| Crystal | Space group | Case | Theory | Formation energy [eV] |
|---|---|---|---|---|
| In2GeSiO7 | Cm | neutral Ge vacancy defect (Vac_Ge), 44-site supercell, all Δμ = 0 relative to the elemental phases | r2SCAN | 11.94 |